Simulation summary

crystal; space group; case; theory; remark; Zr-91 spin-dipolar hyperfine constant A_dip (A∥ = A_iso + 2A_dip) [MHz]
monoclinic zirconium dioxide; No. 14; Zr(i) defect, charge +3, spin 1/2, about C1 symmetry, nucleus: Zr with 7 O at 2.03 to 2.38 Å and 1 Zr at 2.57 Å, part of the defect and with the most spin; DFT-HSE06; "hardly checked against measurements for such a metal; the orbital term is left out, and may be large; the isotropic part lacks core polarization"; -18.8